DFT results

Crystal & Case & Functional & Remark & O 1s BE shift (initial state only) vs. mean O BE of the defect-free film [eV] & Initial-state chemical shift of the O 1s XPS binding energy from the same atom's defect-free value [eV] \\
\hline
amorphous multicomponent oxide with In, Ga and Zn cations in a mole ratio of 1:4:1 & O atom (neighbours Ga at 1.92 Å (which has 5 O), Ga at 1.95 Å (3 O), Zn at 2.04 Å (4 O), Ga at 2.14 Å (6 O); 2.47 Å from the defect) at an O vacancy holding two H (charge 0; as two H on metals; the missing O was bonded to 1 In, 1 Ga and 1 Zn; nearest metals Ga at 1.7 Å, Zn at 2.1 Å, In at 2.3 Å, Ga at 3.3 Å and Ga at 3.7 Å) & r2SCAN meta-GGA & not checked against measurements; a learned potential made the glass; with the core hole its sign may differ & 0.66 & 0.41 \\
amorphous Ga-Zn oxide (Ga:Zn = 1:1) & O atom (bonded to 2 Ga and 2 Zn; 3.33 Å from the defect) at interstitial H (charge +1; as a hydroxyl; nearest metals Ga at 2.4 Å, Zn at 2.7 Å, Ga at 2.8 Å, Zn at 2.8 Å and Ga at 3.4 Å) & r2SCAN meta-GGA & not checked against measurements; a learned potential made the glass; without the cell's charged background, about 0.2 eV higher per unit of positive charge; with the core hole its sign may differ & 0.55 & -0.16 \\
amorphous multicomponent oxide with In, Ga and Zn cations in a mole ratio of 2:1:3 & O atom (bonded to 2 In and 1 Ga; 3.70 Å from the defect) at interstitial H (charge -1; as H on metal; nearest metals In at 1.8 Å, Zn at 2.4 Å, Zn at 2.5 Å, In at 2.8 Å and Zn at 3.0 Å) & r2SCAN meta-GGA & not checked against measurements; a learned potential made the glass; usually not the lowest form at this charge; without the cell's charged background, about 0.2 eV higher per unit of positive charge; with the core hole its sign may differ & 0.23 & 0.16 \\
In-Ga-O in the amorphous phase (In:Ga at. ratio 1:1) & O atom (bonded to 2 In and 1 Ga; 2.91 Å from the defect) at an O vacancy holding one H (charge +1; as H on metal; the missing O was bonded to 1 In and 2 Ga; nearest metals Ga at 1.9 Å, Ga at 1.9 Å, In at 2.4 Å, In at 3.4 Å and Ga at 3.5 Å) & r2SCAN meta-GGA & not checked against measurements; a learned potential made the glass; without the cell's charged background, about 0.2 eV higher per unit of positive charge; with the core hole its sign may differ & 0.21 & 0.20 \\
amorphous Ga-Zn oxide (Ga:Zn = 1:5) & O atom (bonded to 4 Zn; 3.23 Å from the defect) at an O vacancy (charge 0; the missing O was bonded to 4 Zn; nearest metals Zn at 1.5 Å, Zn at 1.7 Å, Zn at 2.4 Å, Zn at 2.9 Å and Zn at 3.0 Å) & r2SCAN meta-GGA & not checked against measurements; a learned potential made the glass; includes a lasting rearrangement of the glass; with the core hole its sign may differ & 0.29 & 0.26 \\
amorphous multicomponent oxide with In, Ga and Zn cations in a mole ratio of 1:2:1 & O atom (bonded to 1 In and 3 Zn; 3.22 Å from the defect) at an O vacancy holding one H (charge -1; as H on metal; the missing O was bonded to 2 In, 1 Ga and 1 Zn; nearest metals Zn at 1.9 Å, In at 2.3 Å, In at 2.3 Å, Ga at 2.5 Å and In at 3.4 Å) & r2SCAN meta-GGA & not checked against measurements; a learned potential made the glass; it may ionize in a larger cell; metals trap two of the electrons, and in HSE06 such forms are almost never as stable as charge +1; without the cell's charged background, about 0.2 eV higher per unit of positive charge; with the core hole its sign may differ & 0.39 & 0.02 \\
amorphous Ga-Zn oxide (Ga:Zn = 2:1) & O atom (bonded to 3 Ga and 1 Zn; to 2 Ga and 2 Zn without the defect; 2.72 Å from the defect) at an O vacancy holding one H (charge +1; as H on metal; the missing O was bonded to 2 Ga and 2 Zn; nearest metals Ga at 2.2 Å, Zn at 2.4 Å, Ga at 2.4 Å, Zn at 2.6 Å and Ga at 3.5 Å) & r2SCAN meta-GGA & not checked against measurements; a learned potential made the glass; without the cell's charged background, about 0.2 eV higher per unit of positive charge; with the core hole its sign may differ & -0.38 & -0.12 \\
In-Zn-O in the amorphous phase (In:Zn at. ratio 2:1) & O atom (neighbours In at 2.06 Å (which has 5 O), In at 2.08 Å (5 O), In at 2.09 Å (4 O); 2.54 Å from the defect) at an O vacancy with one H 3.3 Å away (charge -1; as H on metal; the missing O was bonded to 3 In and 1 Zn; the metals nearest to the vacant site are In at 1.8 Å, In at 1.9 Å, In at 2.0 Å, In at 3.4 Å and In at 3.5 Å) & r2SCAN meta-GGA & not checked against measurements; a learned potential made the glass; metals trap two of the electrons, and in HSE06 such forms are almost never as stable as charge +1; without the cell's charged background, about 0.2 eV higher per unit of positive charge; with the core hole its sign may differ & -0.79 & -0.79 \\
amorphous In-Ga-Zn oxide (In:Ga:Zn = 1:3:6) & O atom (bonded to 2 Ga and 1 Zn; 3.75 Å from the defect) at an O vacancy holding one H (charge +1; as H on metal; the missing O was bonded to 4 Zn; nearest metals Zn at 2.0 Å, Zn at 2.0 Å, Zn at 2.9 Å, Zn at 2.9 Å and Zn at 3.3 Å) & r2SCAN meta-GGA & not checked against measurements; a learned potential made the glass; without the cell's charged background, about 0.2 eV higher per unit of positive charge; with the core hole its sign may differ & 0.49 & 0.07 \\
amorphous In-Ga oxide (In:Ga = 3:1) & O atom (bonded to 4 In; to 3 In without the defect; 3.65 Å from the defect) at an O vacancy (charge +2; the missing O was bonded to 3 In and 1 Ga; nearest metals In at 2.0 Å, In at 2.0 Å, Ga at 2.2 Å, In at 2.6 Å and Ga at 3.7 Å) & r2SCAN meta-GGA & not checked against measurements; a learned potential made the glass; without the cell's charged background, about 0.2 eV higher per unit of positive charge; with the core hole its sign may differ & 0.08 & 0.36 \\
amorphous InGaZnO4 & O atom (bonded to 2 In, 1 Ga and 1 Zn; 2.77 Å from the defect) at an O vacancy with one H 2.2 Å away (charge -1; as H on metal; the missing O was bonded to 1 In, 1 Ga and 1 Zn; the metals nearest to the vacant site are In at 1.6 Å, Ga at 1.7 Å, Zn at 2.5 Å, Zn at 2.7 Å and Ga at 3.7 Å) & r2SCAN meta-GGA & not checked against measurements; a learned potential made the glass; metals trap two of the electrons, and in HSE06 such forms are almost never as stable as charge +1; without the cell's charged background, about 0.2 eV higher per unit of positive charge; with the core hole its sign may differ & 0.07 & -0.31 \\
amorphous Ga-Zn oxide (Ga:Zn = 1:2) & O atom (bonded to 4 Zn; 3.14 Å from the defect) at an O vacancy (charge +2; the missing O was bonded to 1 Ga and 3 Zn; nearest metals Ga at 2.1 Å, Zn at 2.4 Å, Zn at 2.4 Å, Zn at 2.6 Å and Zn at 3.3 Å) & r2SCAN meta-GGA & not checked against measurements; a learned potential made the glass; includes a lasting rearrangement of the glass; without the cell's charged background, about 0.2 eV higher per unit of positive charge; with the core hole its sign may differ & 0.04 & 0.10 \\
amorphous multicomponent oxide with In, Ga and Zn cations in a mole ratio of 3:2:1 & O atom (bonded to 1 In and 2 Ga; 3.75 Å from the defect) at an O vacancy holding two H (charge 0; as two H on metals; the missing O was bonded to 1 In and 2 Ga; nearest metals Ga at 2.1 Å, In at 2.1 Å, Ga at 2.4 Å, Ga at 3.2 Å and In at 3.7 Å) & r2SCAN meta-GGA & not checked against measurements; a learned potential made the glass; with the core hole its sign may differ & 0.22 & 0.12 \\
amorphous multicomponent oxide with In, Ga and Zn cations in a mole ratio of 3:1:1 & O atom (bonded to 2 In and 1 Ga; 3.16 Å from the defect) at an O vacancy holding one H (charge +1; as H on metal; the missing O was bonded to 2 In and 2 Zn; nearest metals Zn at 1.9 Å, Zn at 1.9 Å, In at 2.1 Å, In at 2.5 Å and Zn at 3.7 Å) & r2SCAN meta-GGA & not checked against measurements; a learned potential made the glass; without the cell's charged background, about 0.2 eV higher per unit of positive charge; with the core hole its sign may differ & 0.50 & 0.28 \\
amorphous In-Ga oxide (In:Ga = 2:1) & O atom (bonded to 3 In and 1 Ga; 3.78 Å from the defect) at an O vacancy holding one H (charge +1; as H on metal; the missing O was bonded to 2 In and 1 Ga; nearest metals Ga at 1.9 Å, In at 2.3 Å, In at 2.6 Å, In at 3.2 Å and In at 3.4 Å) & r2SCAN meta-GGA & not checked against measurements; a learned potential made the glass; without the cell's charged background, about 0.2 eV higher per unit of positive charge; with the core hole its sign may differ & 0.72 & 0.00 \\
amorphous Ga2O3 & O atom (bonded to 3 Ga; 3.54 Å from the defect) at interstitial H (charge +1; as a hydroxyl; nearest metals Ga at 2.4 Å, Ga at 2.4 Å, Ga at 2.8 Å, Ga at 3.0 Å and Ga at 3.3 Å) & r2SCAN meta-GGA & not checked against measurements; a learned potential made the glass; without the cell's charged background, about 0.2 eV higher per unit of positive charge; with the core hole its sign may differ & 0.30 & 0.09 \\